Simulation summary

Task: estimate the LAK on r2SCAN geometries result for a Ga atom (bonded to 5 O at 1.86 to 2.18 Å) in a-InGaZnO4 (cooling rate 270 K/ps) (defect-free, quenched sample 5) (remark: such values missed their lab check; a learned potential made the glass).
Answer: C_Q(⁷¹Ga) 25.2 MHz